{"compound": "Cd6S3SeTe2", "space_group": "P3m1", "method": "B3LYP", "calculated largest gap near EF [eV]": 1.027, "calculated energy gap between occupied and unoccupied states [eV]": 1.027}
{"compound": "6H-silicon carbide", "space_group": "P63mc", "method": "r2SCANh", "calculated largest gap near EF [eV]": 3.018, "calculated energy gap between occupied and unoccupied states [eV]": 3.018, "expt.": "band gap = 2.86 eV (6H, 298 K, indirect)"}
{"compound": "B3Al2As5", "space_group": "C2", "system": "Ge substituting for B (site 2 of 2), 16.7% Ge", "method": "SCAN", "calculated largest gap near EF [eV]": 1.013, "calculated energy gap between occupied and unoccupied states [eV]": 0.000}
{"compound": "MoSeTe", "space_group": "P-3m1", "method": "rev-vdW-DF2", "calculated largest gap near EF [eV]": 0.432, "calculated energy gap between occupied and unoccupied states [eV]": 0.432}